formula & space group & theory & optimally tuned short-range exact-exchange fraction [%] & mean-square spread of the Wannier orbital chosen for optimal tuning [Å²] \\
\hline
In3AlAs4 & P-43m & an optimally tuned hybrid (PBE-based) & 26.3 & 3.70 \\
BaCdSiSe$_{4}$ & Ama2 & an optimally tuned hybrid (PBE-based) & 36.5 & 2.72 \\
Be2Ge2As3P & C2 & an optimally tuned hybrid (PBE-based) & 25.3 & 3.08 \\
orthorhombic Sr$_{2}$Si & - & an optimally tuned hybrid (PBE-based) & 11.7 & 5.26 \\
foordite SnNb$_{2}$O$_{6}$ & - & an optimally tuned hybrid (PBE-based) & 39.5 & 2.31 \\
KNa$_{3}$WO$_{5}$ & C2/m & an optimally tuned hybrid (PBE-based) & 27.3 & 2.64 \\
AgZn$_{2}$BO$_{4}$ & I$\bar{4}$2m & an optimally tuned hybrid (PBE-based) & 25.9 & 0.96 \\
Ba$_{3}$La$_{4}$O$_{9}$ & R3 & an optimally tuned hybrid (PBE-based) & 23.4 & 1.70 \\
BiAuO3 & Pnma & an optimally tuned hybrid (PBE-based) & 16.2 & 2.00 \\
Zn$_{2}$SiSe$_{4}$ & I$\bar{4}$ & an optimally tuned hybrid (PBE-based) & 32.9 & 2.85 \\
Ag2SnTe2S & Cmc21 & an optimally tuned hybrid (PBE-based) & 31.4 & 2.98 \\
Ca$_{3}$Zr$_{2}$O$_{7}$ & Cmc2$_{1}$ & an optimally tuned hybrid (PBE-based) & 27.0 & 1.15 \\
Ag2InGaS4 & I-4 & an optimally tuned hybrid (PBE-based) & 27.2 & 2.17 \\
orthorhombic CaSnO$_{3}$ & - & an optimally tuned hybrid (PBE-based) & 26.5 & 1.02 \\
Ca$_{12}$(SO)(O$_{2}$)$_{5}$F$_{12}$ & P1 & an optimally tuned hybrid (PBE-based) & 43.0 & 2.77 \\
Sc$_{3}$Ga$_{5}$O$_{12}$ & Ia$\bar{3}$d & an optimally tuned hybrid (PBE-based) & 26.9 & 1.12 \\